## tetragonal Zr2MoSi2 (space group P4/mbm, no. 127), neutral Mo-site vacancy (VMo), 30-atom cell, from the pure elements
MS-PBEl results
remark: doubtful: it includes the strain energy of another functional's geometry
energy of formation: 2.46 eV

## Ba8ZnGa2 (space group P-1), neutral Ga vacancy, 33-atom cell, from the pure elements
HSE06 results
remark: doubtful: it includes the strain energy of another functional's geometry
energy of formation: 1.42 eV